Computed values

[r2SCAN] a-InGaZnO4 (cooling rate 270 K/ps), Zn atom (bonded to 3 O; to 4 O without the defect; 3.05 Å from the defect) at an O vacancy holding one H (charge +1; as H on metal; the missing O was bonded to 2 In and 2 Zn; nearest metals In at 1.9 Å, In at 2.4 Å, Zn at 2.8 Å, Zn at 2.8 Å and Zn at 3.0 Å) (remark: not checked against measurements; a learned potential made the glass; without the cell's charged background, about 0.2 eV higher per unit of positive charge; with the core hole its sign may differ): initial-state Zn 1s core-level shift (CLS) from the mean Zn binding energy in the defect-free film = 0.98 eV, Zn 1s binding energy shift without final-state effects, relative to the same atom in the absence of the defect = 0.69 eV